Computed values

With rev-vdW-DF2, we obtain for AlCl overlayer on Ru(0001) (simulation cell of 1.02 nm² in the surface plane) (remark: the surface itself rearranges) a work function (12.8 per nm²) of 5.32 eV and a mean Bader charge per adsorbate (12.8 per nm²) of 1.03 e.
With r2SCAN+rVV10//rev-vdW-DF2, we obtain for Ti(N(CH3)2)3Cp adsorbed on Si/Ti-terminated C54-TiSi2(131) (axes a < b < c) (remark: the same calculation in rev-vdW-DF2 missed its lab check on binding energies; some starts fell apart, so it may be short-lived) a harmonic free energy of adsorption at 10 Pa (200 °C) of -0.55 eV, a harmonic free energy of adsorption at 10 Pa (300 °C) of -0.23 eV and a harmonic free energy of adsorption at 10 Pa (400 °C) of 0.09 eV.
Calculations on oxidation by aqueous HO2⁻ of the Ge–Ge bond in germanium modeled as a GeH2F–GeH3 cluster (3 more waters included explicitly, 1 mol dm⁻³ etchant, oxidation proceeds stepwise) with ωB97M-V/SMD//B3LYP-D4 (remark: this method missed its lab check; probably too high, as this functional overestimates saddles with a long O-O bond) yield an electronic energy of the second transition state relative to the separated reactants (Ge-O forms, Ge-Ge breaks and O-O breaks) of 21.6 kJ/mol.
With PBEsol on HSE06 geometries, we obtain for a Nb dopant on a Si site (Nb_Si) in α-quartz silica in P3_221, trigonal (net charge -1, spin quantum number 1, approx. C2 local symmetry) a net spin on all the Nb atoms of 1.44 electrons, a net spin on all the O atoms of 0.52 electrons and a net spin on all the Si atoms of 0.04 electrons.
Calculations on a Pt dopant on a Ni site (Pt_Ni) in CsCl-type nickel monoaluminide with RPBE (remark: not checked against measurements) yield a relaxation volume of 5.7 Å³, a slope of the formation energy with tensile biaxial strain in the (001) plane of -37 meV/% and a slope of the formation energy with tensile strain under uniaxial stress along [100] of -11 meV/%.
With optB88-vdW//r2SCAN+rVV10, we obtain for the reaction [C6H13S]* + Hf(NMe2)4 → NMe2* + [C6H13S]Hf(NMe2)3 (Hf(NMe2)4 = tetrakis(dimethylamido)hafnium) at a full inhibitor layer of hexanethiol (bound by HexSH → C6H13S* + ½ H2; 6.1 per nm²) on clean (111) surface of copper (lateral cell area: 1.48 nm²) (remark: not checked against measurements; a surface atom is drawn up, over an unknown barrier; an inhibitor lifts off the surface, over an unknown barrier; from a constrained structure, not a true saddle) a transition-state energy (relative to the separated reactants) of 2.57 eV and an activation barrier (from the adsorbed state) of 3.21 eV.
Calculations on amorphous In-Ga-Zn oxide (In:Ga:Zn = 2:1:1) (defect-free, quenched sample 5) with LAK ΔSCF on r2SCAN geometries (remark: such values missed their lab check; a learned potential made the glass) yield a change in the mean binding-energy difference O 1s less In 3d (relative to crystalline In2O3) of 0.05 eV, a change in the mean binding-energy difference O 1s less Ga 2p (relative to crystalline β-Ga2O3) of -0.24 eV and a change in the mean binding-energy difference O 1s less Zn 2p (relative to crystalline ZnO) of -0.21 eV.
With PBEsol, we obtain for cleavage through a sheet of Nb on Co sites in the (0001) plane of Co in P63/mmc (4.78 Nb per nm² or 1 per 4 primitive cells of the plane, neutral cell, cut between atomic planes 1.98 Å apart) (remark: not checked against measurements) a change in the rigid work of separation per Nb atom (from the pure crystal's) of -0.03 eV, a peak traction (in rigid separation) of 34.9 GPa and a relative change in the peak traction (from the pure crystal's) of -3.8 %.